First-principles data

polar orthorhombic (Pca21) HfO2 with Er on 6.25% of the cation sites and compensating vacancies on 1.56% of the O sites, clamped to the polar phase's (001) plane at 0% biaxial strain, in its own lowest orientation, one quasi-random Hf30Er2O63 cell; HSE06 on r²SCAN+rVV10 geometries (remark: not checked against measurements); total energy difference with respect to the Pca2_1 ferroelectric film: 0.0 meV per formula unit
Hf<sub>0.5</sub>Zr<sub>0.5</sub>O<sub>2</sub>:Ti (12.5 cat%) in the monoclinic P21/c phase, ε<sub>xx</sub> = ε<sub>yy</sub> = +2% referred to the polar phase's (001) plane, this phase's own lowest-energy orientation, one SQS realization, Hf<sub>14</sub>Zr<sub>14</sub>Ti<sub>4</sub>O<sub>64</sub>; PBEsol (remark: not checked against measurements); total energy difference with respect to the Pca2_1 ferroelectric film: -84.2 meV per formula unit
Mg-doped antipolar orthorhombic Pbca Hf<sub>0.5</sub>Zr<sub>0.5</sub>O<sub>2</sub> with 6.25% Mg on the cation sites and 3.12% charge-compensating O vacancies on the O sites, ε<sub>xx</sub> = ε<sub>yy</sub> = -2% referred to the polar phase's (001) plane, this phase's own lowest-energy orientation, one SQS realization, Hf<sub>15</sub>Zr<sub>15</sub>Mg<sub>2</sub>O<sub>62</sub>; r²SCAN+rVV10 (remark: not checked against measurements); total energy difference with respect to the Pca2_1 ferroelectric film: -44.9 meV per formula unit
N-doped monoclinic HfO<sub>2</sub> (P21/c) with N on 3.12% of anion sites and charge-compensating vacancies on 1.56% of O sites, lattice-matched to the (001) plane of the polar phase at 0% biaxial strain, in its own lowest-energy orientation, Hf<sub>32</sub>O<sub>61</sub>N<sub>2</sub> supercell; r²SCAN+rVV10 (remark: not checked against measurements); total energy difference with respect to the Pca2_1 ferroelectric film: -45.6 meV per formula unit
tetragonal (P42/nmc) Hf<sub>0.5</sub>Zr<sub>0.5</sub>O<sub>2</sub> with uncompensated O vacancies on 3.12% of the O sites, ε<sub>xx</sub> = ε<sub>yy</sub> = +2% referred to the polar phase's (111) plane, this phase's own lowest-energy orientation, one SQS realization, Hf<sub>16</sub>Zr<sub>16</sub>O<sub>62</sub>; r2SCAN (remark: the same calculation in r2SCAN+rVV10 missed its lab check; the tetragonal cell is distorted, and is tetragonal only on average); total energy difference with respect to the Pca2_1 ferroelectric film: 22.0 meV per formula unit
monoclinic Hf<sub>0.5</sub>Zr<sub>0.5</sub>O<sub>2</sub>, space group P21/c, doped with zinc (3.12% of cation sites) and containing 1.56% compensating oxygen vacancies, ε<sub>xx</sub> = ε<sub>yy</sub> = 0% referred to the polar phase's (111) plane, this phase's own lowest-energy orientation, one SQS realization, Zr<sub>16</sub>Hf<sub>15</sub>ZnO<sub>63</sub>; r²SCAN+rVV10 (remark: not checked against measurements; the monoclinic phase is strongly distorted); total energy difference with respect to the Pca2_1 ferroelectric film: 45.2 meV per formula unit
tetragonal (P42/nmc) phase of HfO<sub>2</sub> doped with Ca on 6.25% of cation sites, with 3.12% of the O sites vacant for charge compensation, ε<sub>xx</sub> = ε<sub>yy</sub> = 0% referred to the polar phase's (001) plane, this phase's own lowest-energy orientation, one SQS realization, Hf<sub>30</sub>Ca<sub>2</sub>O<sub>62</sub>; r²SCAN+rVV10 (remark: this method missed its lab check; the tetragonal cell is distorted, and is tetragonal only on average); total energy difference with respect to the Pca2_1 ferroelectric film: 2.0 meV per formula unit
Pca2₁ Hf<sub>0.5</sub>Zr<sub>0.5</sub>O<sub>2</sub> with 3.12% Sr on cation sites, compensated by vacancies on 1.56% of O sites, ε<sub>xx</sub> = ε<sub>yy</sub> = -3% referred to the polar phase's (001) plane, this phase's own lowest-energy orientation, one SQS realization, Zr<sub>16</sub>Hf<sub>15</sub>SrO<sub>63</sub>; PBEsol (remark: not checked against measurements); total energy difference with respect to the Pca2_1 ferroelectric film: -58.9 meV per formula unit
monoclinic ZrO<sub>2</sub>, space group P21/c, doped with gadolinium (12.5% of cation sites) and containing 3.12% compensating oxygen vacancies, ε<sub>xx</sub> = ε<sub>yy</sub> = 0% referred to the polar phase's (001) plane, this phase's own lowest-energy orientation, one SQS realization, Zr<sub>28</sub>Gd<sub>4</sub>O<sub>62</sub>; LDA (remark: not checked against measurements; a more distorted form of the stress-free polar phase is lower); total energy difference with respect to the Pca2_1 ferroelectric film: -21.8 meV per formula unit
Pca2₁ HfO<sub>2</sub> with 6.25% Gd on cation sites, compensated by vacancies on 1.56% of O sites, ε<sub>xx</sub> = ε<sub>yy</sub> = +2% referred to the polar phase's (001) plane, this phase's own lowest-energy orientation, one SQS realization, Hf<sub>30</sub>Gd<sub>2</sub>O<sub>63</sub>; r²SCAN+rVV10 (remark: not checked against measurements); total energy difference with respect to the Pca2_1 ferroelectric film: -15.5 meV per formula unit
tetragonal Hf<sub>0.5</sub>Zr<sub>0.5</sub>O<sub>2</sub> (P42/nmc), ε<sub>xx</sub> = ε<sub>yy</sub> = 0% referred to the polar phase's (011) plane, this phase's own lowest-energy orientation, one SQS realization, Hf<sub>16</sub>Zr<sub>16</sub>O<sub>64</sub>; r²SCAN+rVV10 (remark: this method missed its lab check); total energy difference with respect to the Pca2_1 ferroelectric film: 58.3 meV per formula unit
Al-Nb co-doped m-HfO<sub>2</sub> (P21/c), 6.25 cat% Al and 6.25 cat% Nb, ε<sub>xx</sub> = ε<sub>yy</sub> = -2% referred to the polar phase's (001) plane, this phase's own lowest-energy orientation, one SQS realization, Hf<sub>28</sub>Al<sub>2</sub>Nb<sub>2</sub>O<sub>64</sub>; LDA (remark: not checked against measurements); total energy difference with respect to the Pca2_1 ferroelectric film: -45.4 meV per formula unit
Pca2₁ Hf<sub>0.5</sub>Zr<sub>0.5</sub>O<sub>2</sub> with 6.25% Ba on cation sites, compensated by vacancies on 3.12% of O sites, ε<sub>xx</sub> = ε<sub>yy</sub> = -2% referred to the polar phase's (001) plane, this phase's own lowest-energy orientation, one SQS realization, Hf<sub>15</sub>Zr<sub>15</sub>Ba<sub>2</sub>O<sub>62</sub>; r2SCAN (remark: not checked against measurements); total energy difference with respect to the Pca2_1 ferroelectric film: -21.4 meV per formula unit
Pca2₁ HfO<sub>2</sub> with 6.25% Mg on cation sites, compensated by vacancies on 3.12% of O sites, ε<sub>xx</sub> = ε<sub>yy</sub> = -2% referred to the polar phase's (111) plane, this phase's own lowest-energy orientation, one SQS realization, Hf<sub>30</sub>Mg<sub>2</sub>O<sub>62</sub>; r²SCAN+rVV10 (remark: not checked against measurements); total energy difference with respect to the Pca2_1 ferroelectric film: 0.0 meV per formula unit
Pca2₁ HfO<sub>2</sub> with 6.25% Y on cation sites, compensated by vacancies on 1.56% of O sites, ε<sub>xx</sub> = ε<sub>yy</sub> = +2% referred to the polar phase's (001) plane, this phase's own lowest-energy orientation, one SQS realization, Hf<sub>30</sub>Y<sub>2</sub>O<sub>63</sub>; r²SCAN+rVV10 (remark: not checked against measurements); total energy difference with respect to the Pca2_1 ferroelectric film: -15.8 meV per formula unit
Sc-doped antipolar orthorhombic Pbca HfO<sub>2</sub> with 6.25% Sc on the cation sites and 1.56% charge-compensating O vacancies on the O sites, ε<sub>xx</sub> = ε<sub>yy</sub> = -2% referred to the polar phase's (111) plane, this phase's own lowest-energy orientation, one SQS realization, Hf<sub>30</sub>Sc<sub>2</sub>O<sub>63</sub>; LDA (remark: not checked against measurements); total energy difference with respect to the Pca2_1 ferroelectric film: -23.4 meV per formula unit